According to HSE06, trigonal CaMg5P4 (P-3m1) has a calculated band gap of 2.0 eV.

At the r2SCAN level, Co3B (I-4) shows a calculated band gap of 0.0 eV. As measured, Co3B (Pnma) has a band gap of 0 eV (a metal, no gap).

At the r2SCAN level, hexagonal Ta3BeB5 (P-62m) shows a calculated band gap of 0.0 eV.

At the r2SCAN+U level, rhombohedral Ba3Ni2OsO9 (R3m) shows a calculated band gap of 0.0 eV.